With r²SCAN+rVV10, we obtain for zirconium lanthanum oxide glass (Zr0.72La0.28O1.86) (remark: a learned potential made the glass) a volumetric mass density of 5.696 g cm⁻³, a Young modulus of 113 GPa, a mean cation coordination number of 6.59, an average bond length of 2.247 Å and a formation energy of -3.70 eV/atom. Calculations on Te-Se-Ge glass (39 at.% Se and 10 at.% Ge, balance Te) with r²SCAN+rVV10 (remark: a learned potential made the glass) yield a volumetric mass density of 5.081 g cm⁻³, a Young modulus of 16.3 GPa, an average coordination number Z of 2.32, an average bond length of 2.594 Å and a formation energy of 0.0206 eV/atom. With r²SCAN+rVV10, we obtain for Si36.3Al3.6O24N36 glass (remark: a learned potential made the glass) a volumetric mass density of 2.902 g cm⁻³, a Young modulus of 195 GPa, a mean cation coordination number of 4.01, an average bond length of 1.718 Å and a formation energy of -1.74 eV/atom. Calculations on germanium zinc hafnium oxide glass (Ge0.52Zn0.3Hf0.18O1.7) with r²SCAN+rVV10 (remark: a learned potential made the glass) yield a volumetric mass density of 5.677 g cm⁻³, a Young modulus of 91.5 GPa, a mean cation coordination number of 4.75, an average bond length of 1.918 Å and a formation energy of -2.10 eV/atom. Calculations on amorphous Al44Hf24Sc21Y11 oxynitride with 30% N with r²SCAN+rVV10 (remark: a learned potential made the glass) yield a volumetric mass density of 5.349 g cm⁻³, a Young modulus of 139 GPa, a mean cation coordination number of 5.15, an average bond length of 2.047 Å and a formation energy of -2.89 eV/atom. Calculations on aluminum yttrium silicon oxide glass (Al0.7Y0.17Si0.13O1.565) with a learned potential yield a volumetric mass density of 3.297 g cm⁻³, an atomic density (N) of 81.23 atoms/nm³ and a mean cation coordination number of 4.728. With r²SCAN, we obtain for amorphous Fe50B25Ni18Ta7 (remark: a learned potential made the glass) a volumetric mass density of 8.600 g cm⁻³, an average coordination number Z of 12.1, an average bond length of 2.457 Å and a formation energy of -0.0393 eV/atom. With r²SCAN+rVV10, we obtain for Ga/Al-doped In2O3 glass (13 cation % Ga and 8 cation % Al) (remark: a learned potential made the glass) a volumetric mass density of 6.509 g cm⁻³, a Young modulus of 112 GPa, a mean cation coordination number of 5.49, an average bond length of 2.114 Å and a formation energy of -1.92 eV/atom. With r²SCAN+rVV10, we obtain for tin germanium indium oxide glass (Sn0.42Ge0.3In0.28O1.86) (remark: a learned potential made the glass) a volumetric mass density of 6.118 g cm⁻³, a Young modulus of 106 GPa, a mean cation coordination number of 5.49, an average bond length of 2.030 Å and a formation energy of -1.75 eV/atom. Calculations on Ge-Se-As glass (45 at.% Se and 8 at.% As, balance Ge) with r²SCAN+rVV10 (remark: a learned potential made the glass) yield a volumetric mass density of 4.786 g cm⁻³, a Young modulus of 32.1 GPa, an average coordination number Z of 3.02, an average bond length of 2.465 Å and a formation energy of -0.0916 eV/atom. With r²SCAN, we obtain for amorphous Fe68Zr20Co12 (remark: a learned potential made the glass) a volumetric mass density of 7.540 g cm⁻³, an average coordination number Z of 12.6, an average bond length of 2.710 Å and a formation energy of 0.0284 eV/atom. Calculations on Al35.5Si5.8B3.1O27.8N27.8 glass with r²SCAN+rVV10 (remark: a learned potential made the glass) yield a volumetric mass density of 3.094 g cm⁻³, a Young modulus of 202 GPa, a mean cation coordination number of 4.16, an average bond length of 1.818 Å and a formation energy of -2.15 eV/atom. With r²SCAN+rVV10, we obtain for Se-Sb-In glass (27 at.% Sb and 15 at.% In, balance Se) (remark: a learned potential made the glass) a volumetric mass density of 5.384 g cm⁻³, a Young modulus of 24.7 GPa, an average coordination number Z of 3.10, an average bond length of 2.698 Å and a formation energy of -0.325 eV/atom. With r²SCAN, we obtain for Fe-Co-Zr-B glass (21 at.% Co, 9 at.% Zr and 7 at.% B, balance Fe) (remark: a learned potential made the glass) a volumetric mass density of 7.644 g cm⁻³, an average coordination number Z of 12.4, an average bond length of 2.596 Å and a formation energy of 0.0304 eV/atom. Calculations on amorphous Al61Mg17Ge14Si8 oxide with r²SCAN+rVV10 (remark: a learned potential made the glass) yield a volumetric mass density of 3.327 g cm⁻³, a Young modulus of 129 GPa, a mean cation coordination number of 4.53, an average bond length of 1.833 Å and a formation energy of -2.92 eV/atom. With r²SCAN, we obtain for Fe-Co-Hf glass (14 at.% Co and 10 at.% Hf, balance Fe) (remark: a learned potential made the glass) a volumetric mass density of 8.911 g cm⁻³, an average coordination number Z of 12.7, an average bond length of 2.637 Å and a formation energy of 0.0421 eV/atom.